{"formula": "CH3C(N)NCH2O(a) → CH3C(N)NCH2(a) + O(a) on the Cu(111) facet", "xc": "rev-vdW-DF2", "C-O distance in the transition state (breaking bond) [Å]": 2.02, "magnitude of the transition state's imaginary frequency (rigid slab) [cm-1]": 334, "net Bader charge on the adsorbate in the transition state [e]": -1.49, "zero-point correction to the forward barrier [eV]": -0.06}
{"formula": "the reaction CH3N(CH3)CH2C(CH3)O* → CH3CCH2N(CH3)CH3* + O* on Al-terminated NiAl(100)", "xc": "rev-vdW-DF2", "C-O distance in the transition state (breaking bond) [Å]": 2.14, "magnitude of the transition state's imaginary frequency (rigid slab) [cm-1]": 341, "net Bader charge on the adsorbate in the transition state [e]": -2.10, "zero-point correction to the forward barrier [eV]": -0.07}
{"formula": "the reaction HCOOH* → HCO* + OH* on Mo(321) precovered with 3.0 (CH3)3CN per nm²", "case": "1.67 nm² cell", "xc": "rev-vdW-DF2", "remark": "the layer has a lower arrangement that the search missed; counts from the reactant's rearranged layer; the top may be too high, as its layer is in a higher form than the reactant's; the search may have missed a lower arrangement of the layer", "C-O distance in the transition state (breaking bond) [Å]": 1.77, "magnitude of the transition state's imaginary frequency (rigid slab) [cm-1]": 359, "net Bader charge on the adsorbate in the transition state [e]": -1.18, "zero-point correction to the forward barrier [eV]": -0.05}
{"formula": "CHC(O)CO(a) → CHC(C)O(a) + O(a) on the Ir(100) facet", "xc": "rev-vdW-DF2", "C-O distance in the transition state (breaking bond) [Å]": 1.94, "magnitude of the transition state's imaginary frequency (rigid slab) [cm-1]": 385, "net Bader charge on the adsorbate in the transition state [e]": -1.09, "zero-point correction to the forward barrier [eV]": -0.04}